With r2SCAN on r2SCAN+rVV10 geometries, we obtain for a surface Ti atom (bonded to 5 N, and to S of the adsorbate; 0.1 Å below the adsorbate-free surface's top heavy atom) beside intact adsorbed PhSH on bare TiN(100) (coverage 0.86 per nm²) a Bader charge of Ti (ground state) of 1.81 e and a Bader charge of Ti (with the core hole, counting its charge) of 1.44 e.